DFT results

## LaSc2S4Br (P4/mmm)
DFT-PBEsol results
directional harmonic mean hole mass ⟨1/m_h*⟩⁻¹: 0.612 mₑ
VRH shear modulus G: 15.35 GPa
VRH Young's modulus: 42.27 GPa
C11: 92.41 GPa
C12: 59.86 GPa

## orthorhombic FeB4, -2.4% biaxial strain in the (100) plane
DFT-PBEsol results
distance from Fe to its farthest first-shell neighbor: 2.252 Å
lattice strain perpendicular to the (100) planes: 2.211 %